Calculated properties

## TiSc2N in Immm
r2SCAN results
lowest q = 0 optical phonon frequency ν_opt (minus sign if imaginary): 211.4 cm-1

## MoTi2 in C2/m
r2SCAN results
near-Fermi-level density of states (DOS, window half-width ≈ 0.2 eV): 1.342 states/eV per atom
mean Fermi velocity ⟨v_F⟩: 2.797 10⁵ m/s
unscreened plasma energy averaged over polarisation directions: 4.780 eV
(ρλ)_avg over directions: 7.623 10⁻¹⁶ Ω m²

## MgPb2S3 in P-3m1
rev-vdW-DF2 results
C13: 48.14 GPa
C33: 104.8 GPa
C44: 45.70 GPa
ν_VRH: 0.282
longitudinal sound velocity v_l (polycrystalline): 4.109 km/s
polycrystalline shear wave velocity: 2.262 km/s

## Zn2CdMgTe4 in R3m
r2SCAN+D3(BJ)-ATM results
electron effective mass: 0.13 m₀

## Al6As5Sb in P3m1, +3% equibiaxial strain in (0001), other strain components zero
r2SCAN results
avg. NN distance r_NN: 2.499 Å
minimum distance from Al to its nearest neighbors: 2.481 Å
distance from Al to its farthest first-shell neighbor: 2.688 Å

## Y2SeH4 in R-3m
HSEsol results
remark: without LO-TO splitting
highest optical phonon frequency at Γ: 1255 cm-1

## Ge2N2O in Cmc21
PBEsol results
lowest q = 0 optical phonon frequency ν_opt (minus sign if imaginary): 136.4 cm-1
average lattice thermal conductivity at 300 K: 36.16 W/(m·K)
mean phonon thermal conductivity κ_ph at 300 K, excluding phonon-isotope scattering: 37.87 W/(m·K)

## Sc3Sb2S in Immm
PBEsol results
lowest q = 0 optical phonon frequency ν_opt (minus sign if imaginary): 59.87 cm-1

## MoReB2 in Amm2, lattice parameters set to ReCrB2 values
SOGGA11 results
near-Fermi-level density of states (DOS, window half-width ≈ 0.2 eV): 0.426 states/eV per atom
mean Fermi velocity ⟨v_F⟩: 6.389 10⁵ m/s

## GaTlSSe in C2/m, -1.5% uniaxial strain parallel to [100]
rVV10 results
atomic volume: 26.0 Å3/atom

## CuCo3Ta2 in R-3m
PBEsol results
remark: without LO-TO splitting
highest optical phonon frequency at Γ: 397 cm-1

## Ta2ZrNbN4 in Pmm2
LDA results
near-Fermi-level density of states (DOS, window half-width ≈ 0.2 eV): 0.341 states/eV per atom

## Cr4TaTi in F-43m, (110) biaxial strain, ε = +1%
HSE03+SOC results
atomic volume: 13.3 Å3/atom

## Zn4ScCa in Pmmm, (001) biaxial strain, ε = +1%
HSE06 results
lowest q = 0 optical phonon frequency ν_opt (minus sign if imaginary): 82.98 cm-1

## silica in Ama2
HSE06 results
highest zone-center phonon frequency of the computed cell: 1228 cm-1

## Ge4SSeTe2 in R3m, (0001) biaxial strain, ε = -1.5%
PBEsol results
lowest q = 0 optical phonon frequency ν_opt (minus sign if imaginary): 54.11 cm-1